## NaLiBe2P2 (#164)
GGA-PBEsol results
remark: without LO-TO splitting
highest-frequency Γ mode without LO–TO splitting: 676 cm-1